Simulation summary

ordered Sn0.2Si0.8C (space group No. 160)
functional: MACE-MPA-0+D3(BJ) (machine-learned potential)
enthalpy of formation: -0.03 eV atom⁻¹

ordered Ta1.5Nb0.5S5 (space group No. 25)
functional: DFT-r2SCAN
enthalpy of formation: -0.75 eV atom⁻¹

TiMoCo4 (space group F-43m)
functional: DFT-PBE
enthalpy of formation: -0.11 eV atom⁻¹

Co2CuLiO4 (space group No. 12)
functional: RPBE
enthalpy of formation: -0.96 eV atom⁻¹

AlSc3N (space group No. 221)
functional: MACE-MPA-0 (machine-learned potential)
enthalpy of formation: -1.10 eV atom⁻¹

GaReBe4 (space group No. 216)
functional: AM05
enthalpy of formation: -0.06 eV atom⁻¹

W6SrO18 (space group No. 191)
functional: DFT-PBEsol
enthalpy of formation: -2.32 eV atom⁻¹

Nb4TiCN4 (space group R3m)
functional: DFT-PBE
enthalpy of formation: -1.05 eV atom⁻¹

TiCuBi (space group P63/mmc)
functional: SevenNet-l3i5 (machine-learned potential)
remark: doubtful: it relaxed to a cell whose proportions differ from the given one's by over 8%
enthalpy of formation: 0.10 eV atom⁻¹

MnCrO3 (space group R3)
functional: DFT-PBE
enthalpy of formation: -1.80 eV atom⁻¹

Heusler MnCo2Ti (space group No. 225)
functional: PET-OMat-S (machine-learned potential)
enthalpy of formation: -0.30 eV atom⁻¹

BiMg2 (space group No. 139)
functional: DFT-PBE
enthalpy of formation: -0.05 eV atom⁻¹